Simulation summary

TaS2 (R-3m), Mn substituting for Ta, 1 in 8; r²SCAN+rVV10; density of states within about 0.4 eV of the Fermi level 0.420 states/eV per atom; spin polarisation near the Fermi level 10.42 %; largest spin moment on one atom 3.898 μB